Calculated properties

| Formula | Symmetry | Case | Method | Remark | Result |
|---|---|---|---|---|---|
| cubic indium phosphide | F-43m, #216 | C_P-O_P, charge 0, Cs symmetry, local vibrational mode: the 3rd highest of 6, mainly a stretch of In-C | RPBE at r2SCAN's lattice | the structure may be metastable in r2SCAN | harmonic vibrational frequency (64-site supercell, single k-point) 481 1/cm |
| amorphous oxide of In and Ga in the atomic ratio 3:1 | - | O atom (neighbours In at 2.17 Å (which has 5 O), In at 2.19 Å (5 O), In at 2.26 Å (4 O), In at 2.32 Å (5 O); 2.41 Å from the defect) at an O vacancy (charge 0; the missing O was bonded to 3 In; nearest metals In at 1.6 Å, In at 1.8 Å, In at 2.3 Å, Ga at 3.6 Å and In at 3.8 Å), 1 eV line broadening, absolute energy scale set by the measured peak of ZnO | r2SCAN with half a core hole | such values missed their lab check; a learned potential made the glass | E_peak (O K-edge XAS, peak 5 of 5) 545.2 eV |
| O_i near the o-Hf0.5Zr0.5O2(100)/a-SiO2 interface | - | 0.4 Å into the orthorhombic Hf0.5Zr0.5O2 from interface 1, bonded to 1 Hf + 2 O at charge +2, bonded to 1 Hf + 1 Si + 1 Zr at charge -2 | HISS | one site in one model; the defect moves or rebonds away from this site; the same calculation in HSE06 missed its lab check | effective correlation energy U for defect charge q = -1 -0.96 eV |
| slab of GaN(10-10) with one NH2 adsorbed at each top-layer Ga site and one H at each top-layer N site | - | etch step *Ga + *NH2 + HF(g) + H2O(g) → *Ga-F + H2O(g) + NH3(g) (HF turning NH2 into NH3, with H2O as the proton's relay), cell area 0.99 nm² | rev-vdW-DF2//r2SCAN+rVV10 | not checked against measurements | co-adsorption energy of the two reactant molecules (negative if bound) -1.44 eV; E_rxn (non-interacting products minus non-interacting reactants) -0.73 eV; energy of reaction for the most favourable site examined, with reactants and products at infinite separation -0.90 eV; E(adsorbed products) − E(separated reactants) -1.16 eV |
| diniobium nitride | P-31m, #162 | dissolved Li, chemical potentials bounded by the elemental phases or spontaneous vacancy formation, competing compounds not considered | DFT (r2SCAN) | not checked against measurements | Q_int (equilibrium, Nb-rich, from the most stable site) 3.88 eV; Q_int (equilibrium, N-rich, from the most stable site) 5.46 eV |
| monoclinic zirconia | P21/c, #14 | Ti_Zr-V_O, charge -1, spin 1/2, on the O site with 3 Zr at a mean 2.09 Å, about C1 symmetry, nucleus: Zr with 6 O at 2.04 to 2.29 Å, 3.85 Å from the atom with the most spin | PBEsol on HSE06 geometries | hardly checked against measurements for such a metal; the isotropic part lacks core polarization | Zr-91 spin-dipolar hyperfine constant A_dip (A∥ = A_iso + 2A_dip) 2.21 MHz |
| Cr(CO)5⁻ formation from gaseous Cr(CO)5(NH3) by electron-induced dipolar dissociation with loss of NH3⁺ | - | - | r2SCAN-D4//ωB97X-D3(BJ) | not checked against measurements | thermochemical threshold at 0 K 8.80 eV |
| amorphous oxide of In and Zn in the atomic ratio 1:2 | - | Zn atom (bonded to 4 O at 1.97 to 2.11 Å), pristine structure from quench run 5 | r2SCAN with semicore states | such values missed their lab check; a learned potential made the glass | ⁶⁷Zn NQCC (C_Q) 16.0 MHz |
| interfacial diffusion of Pt at the Rh(111)/α-Al2O3(0001) coincidence interface with Al termination | - | domain-matched at 3:1 surface unit cells, 30° twist, Al2O3 carrying strains of -2.2% and -2.2% | RPBE | the same calculation in r2SCAN missed its lab check; an idealized interface; the cell's two interfaces act on each other across the thin layer | solute segregation energy from the preferred site in bulk rhodium (negative for binding) -0.02 eV |
| the reaction Al(CH3)2Cl* → Al(CH3)2* + Cl* on Al-terminated Al3Ta(110) precovered with 3.6 N(CH3)2 per nm² | - | 1.4 nm² cell | RPBE//rev-vdW-DF2 | the layer rearranges into a higher form than its reference, and a lower one may exist; the clean surface's value is doubtful | transition-state energy relative to that on the clean surface, both referenced to the gas phase 1.66 eV |
| Pca2₁ ZrO2 with 12.5% Ce on the cation sites | - | (001) film, 0% biaxial strain, Zr28Ce4O64 SQS cell, homogeneous polarization switching with polar and spacer layers interchanged | DFT (LDA) | the same calculation in r2SCAN+rVV10 missed its lab check; real films switch at far lower fields | ideal coercive field from the steepest point of the switching energy profile, forward 5.8 MV/cm; backward intrinsic coercive field (maximum-slope estimate from the switching path) 5.1 MV/cm |
| nickel monosilicide | Pnma, #62 | P_i migration, P substitutional on a Si site by kick-out in the ground state, highest saddle of [010] migration, P coordinated by 4 Si + 6 Ni | DFT (r2SCAN) | rough, from a coarse k-mesh | relaxation volume 16.1 Å3 |
| W substituting for Al at the Σ3 (112)[1-10] symmetric tilt grain boundary in L1_2 Al3Sc | - | solute on the Al site 0.4 Å away from the interface plane, boundary area of 1.64 nm² per solute atom | DFT (r2SCAN) | not checked against measurements; the solute relaxes over 1 Å off that site | bulk-to-segregation-site energy difference for the solute, substitutional in bulk Al3Sc as reference (negative = exothermic segregation) -0.69 eV |
| atomic Si adsorbed on Si-terminated tetragonal WSi2(112) precovered with 12.1 O per nm² | - | supercell area of 1.24 nm² | r2SCAN+rVV10//rev-vdW-DF2 | the same calculation in rev-vdW-DF2 missed its lab check on clean surfaces; the surface itself rearranges; the layer rearranges into a higher form than its reference, and a lower one may exist; may include a further rebuilding of the surface | formation energy with SiH4(g) and H2(g) as reference states 0.12 eV; change in adsorption energy relative to the clean surface (positive = weaker binding) 0.18 eV |
| a-SiO2 (low density) containing one interstitial Ir atom | - | energetically preferred site of each cell, arithmetic mean over cells | PBEsol on r2SCAN geometries | not checked against measurements; the glass is a bond-switching model | E(2+/+) - E_VBM 0.62 eV; E(+/0) - E_VBM 1.73 eV; E(0/−) - E_VBM 3.72 eV |
| reaction Sc(cyclo[CCHCHCHCH])* → Sc* + cyclo[CCHCHCHCH]* on Sc/Si-terminated ScSi(010) (axes c < a < b) | - | - | harmonic transition-state theory on RPBE//rev-vdW-DF2 | the saddle has no imaginary mode on a rigid slab; DFT didn't follow the whole path | log10 of the forward rate coefficient in s⁻¹ at 200 °C -6.2; log10 of the forward rate coefficient in s⁻¹ at 300 °C -2.9; log10 of the forward rate coefficient in s⁻¹ at 400 °C -0.6; log10 of the backward rate constant in site⁻¹ s⁻¹ at 300 °C and unit coverages 8.4 |